Simulation summary

| Formula | Symmetry | Case | Theory | Result |
|---|---|---|---|---|
| BiIn2Se4I | Pnma | interstitial Zn | the study of a defect in DD-RSH-CAM (in r2SCAN+rVV10's lattice) | defect's donor level by DD-RSH-CAM, below the conduction-band bottom 0.61 eV; defect's deepest level by DD-RSH-CAM, from the nearer band edge 0.61 eV |
| Y3InO6 | R-3 | interstitial Sc | the study of a defect in DD-RSH-CAM (with r2SCAN's lattice and size correction) | defect's donor level by DD-RSH-CAM, below the conduction-band bottom 1.45 eV; defect's acceptor level by DD-RSH-CAM, above the valence-band top 5.39 eV; defect's deepest level by DD-RSH-CAM, from the nearer band edge 1.95 eV |
| monoclinic arsenic triselenide | P21/c, No. 14 | Cu_i | the study of a defect in DD-RSH-CAM (with r2SCAN+rVV10's lattice and size correction) | defect's donor level by DD-RSH-CAM, below the conduction-band bottom 0.36 eV; defect's acceptor level by DD-RSH-CAM, above the valence-band top 1.89 eV; defect's deepest level by DD-RSH-CAM, from the nearer band edge 0.36 eV |
| delafossite copper aluminum oxide | R-3m, No. 166 | Co_i | the study of a defect in DD-RSH-CAM (with r2SCAN's lattice and size correction) | defect's donor level by DD-RSH-CAM, below the conduction-band bottom 0.92 eV; defect's deepest level by DD-RSH-CAM, from the nearer band edge 2.06 eV |